At the r2SCAN+rVV10 level, SrGa₄Te₇ (Pmn2₁) shows a formation energy from the elements of -0.62 eV per atom.
At the r2SCAN level, ErV₂Al₂₀ (Fd-3m) shows a formation energy from the elements of -0.21 eV per atom.